elemental ruthenium in P6_3/mmc, free-standing 1.07 nm thick (0001) film, 5 atomic planes, ordered array of 7.9 F adatoms per nm² on the upper surface; r²SCAN; density of states at the Fermi level (per atom of the conductor): 1.02 states/(eV atom)
4H-SiC in P63mc, interstitial N; HSE (remark: a lower state may be missing; a charge may not be stable; the host's gap may be too narrow; this method missed its lab check); transition level above valence band (+2/+1): 0.11 eV; transition level below conduction band (+2/+1): 3.03 eV
amorphous In-Ga-Zn oxide (In:Ga:Zn = 2:2:1), O atom (bonded to 1 In and 2 Ga; 3.50 Å from the defect) at interstitial H (charge -1; as a hydroxyl; nearest metals Zn at 2.4 Å, Zn at 2.5 Å, In at 2.8 Å, In at 2.9 Å and In at 2.9 Å); LAK on r2SCAN geometries (remark: such values missed their lab check; a learned potential made the glass; metals trap two of the electrons, and in HSE06 such forms are almost never as stable as charge +1; includes a lasting rearrangement of the glass); quadrupole coupling C_Q of ¹⁷O: 4.26 MHz
a 3-atom Mo cluster on Si(111), with one CH3 on each top Si atom, lowest heaped or upright form; r2SCAN+rVV10; shortest Mo-Mo distance within the cluster: 2.10 Å; shortest distance to a surface H atom: 2.23 Å; net Bader charge on the cluster: 0.19 e; net Hirshfeld spin moment on the cluster: 1.7 μB; adhesion energy against the free cluster frozen in this shape (positive if bound): 0.79 eV